DFT results

Cu2NBr (C2, No. 5), fixed Cu2NCl cell / DFT (PBEsol) / density of states within about 0.2 eV of the Fermi energy 0.448 states/eV per atom / average v_F 4.404 10⁵ m/s
ordered MoSe0.5Te1.5 (Imm2, No. 44), ε_biax = +1% in the (010) plane / DFT-LDA / strain-induced change in total energy 2.556 meV atom⁻¹ / average in-plane normal stress (+ tensile, − compressive) 1.725 GPa
ordered Zr0.5Ti0.5H (Pmmm, No. 47), uniaxially strained by +1% along [010] / AM05 / density of states within about 0.2 eV of the Fermi energy 0.574 states/eV per atom / average v_F 2.897 10⁵ m/s / strain-induced change in total energy 0.575 meV atom⁻¹ / uniaxial stress (tension positive) 1.289 GPa
rock-salt GeC (Fm-3m, No. 225), ε_biax = -3% in the (001) plane / DFT (PBEsol) (remark: without LO-TO splitting) / maximum zone-center phonon frequency (no LO-TO splitting) 367 cm^-1
A15 V3Pb, uniaxially strained by +0.8% along [111] / DFT (PBE) / density of states within about 0.2 eV of the Fermi energy 1.350 states/eV per atom / strain-induced change in total energy -0.034 meV atom⁻¹ / uniaxial stress (tension positive) 0.048 GPa
InAlPAs (P-4m2), on the lattice of InGaPAs / DFT (PBE) / calculated direct gap E_g,dir 0.819 eV
In2GaP3 (P3m1, No. 156), uniaxially strained by -0.75% along [0001] / PET-OMat-S (machine-learned potential) / strain-induced change in total energy 0.542 meV atom⁻¹ / uniaxial stress (tension positive) -0.904 GPa
BVSi2 (R3m, No. 160), at p = 2 GPa / DFT (PBE) / mean atomic volume 12 Å^3/atom
AuAlPt2F12 (P-1, No. 2) / r2SCAN meta-GGA / ΔH_f -1.9 eV per atom
Al3P2As (P3m1), -0.75% uniaxial strain along [0001] / SevenNet-0 (machine-learned potential) / strain-induced change in total energy 0.453 meV atom⁻¹ / uniaxial stress (tension positive) -0.889 GPa
ordered Ba0.5Sr0.5HfO3 (P4/mmm, No. 123) / DFT (PBEsol) (remark: doubtful) / directionally averaged hole effective mass (harmonic mean) 1.255 m_0
SiC (P-6m2) / DFT (PBEsol) / density of states within about 0.2 eV of the Fermi energy 0.285 states/eV per atom / average v_F 10.84 10⁵ m/s / structural energy difference relative to the P3m1 form 1007 meV atom⁻¹